## Nb1 O6 Sr2 Ti1 (I4/m), [110] axis strained uniaxially by +3%
MACE-MPA-0 (machine-learned potential) results
mean atomic volume: 13.1 Å³ per atom

## Ti2Ru3AgAl2 (I-4m2)
r2SCAN results
density ρ: 8.120 g/cm3
average distance from each atom to its closest neighbor: 2.630 angstrom
a-axis length: 4.319 angstrom
lattice parameter c: 12.30 angstrom
average of the 8 shortest interatomic distances from the Ag site: 2.686 angstrom

## B2 Ga1 N1 Sb2 (P3m1)
HSE06 results
near-Fermi-level density of states (DOS, window half-width ≈ 0.2 eV): 0.060 states/eV per atom

## hcp iron
vdW-DF-cx results
near-Fermi-level density of states (DOS, window half-width ≈ 0.2 eV): 1.215 states/eV per atom
mean carrier speed at the Fermi energy: 3.733 10⁵ m/s

## Br1 I2 Na3 (I4/mmm)
PET-MAD-S 1.6 (machine-learned potential) results
mean atomic volume: 31.0 Å³ per atom

## Fe2 Na1 S4 Tl1 (C2)
HSE06 results
calculated minimum direct band gap: 2.075 eV
maximum spin magnetic moment on a single atom: 3.386 Bohr magnetons

## KSrSb (P4/nmm)
PET-OMat-S (machine-learned potential) results
Hill shear modulus: 5.70 GPa
E_VRH: 15.22 GPa
C11: 28.84 GPa
C12: 3.28 GPa
C13: 11.91 GPa
C33: 28.06 GPa

## B2 MgLa
HSE06 results
calculated band gap: 0.00 eV
experiment: band gap 0 eV (a metal, no gap)

## Ca1 I6 Rh1 Tl1 (P312)
PET-MAD-S 1.6 (machine-learned potential) results
mean atomic volume: 41.4 Å³ per atom

## Nb1 Ru1 V1 W1 (F-43m), using the VWMoRu cell parameters
r2SCAN results
near-Fermi-level density of states (DOS, window half-width ≈ 0.2 eV): 0.572 states/eV per atom

## C2 Ta2 V1 (R-3m)
MS1 results
E_f: -0.50 eV/atom

## Pt2 Ru1 (Immm)
HSE06 results
minimum optical phonon frequency ω_min at the Γ point (imaginary modes negative): 103.7 cm⁻¹

## C4 Ge2 Hf1 Si5 (P3m1)
LDA results
near-Fermi-level density of states (DOS, window half-width ≈ 0.4 eV): 0.235 states/eV per atom

## Zn3Se2Te (Imm2)
OFR2 results
electron effective mass m*: 0.11 mₑ

## Cd1 Hg1 S1 Te1 (R3m)
MACE-MPA-0 (machine-learned potential) results
K0: 39 GPa

## Ba1 O3 Sn2 (C2/c), strained +2.25% in shear between [001] and [010]
vdW-DF2 results
calculated minimum direct band gap: 1.773 eV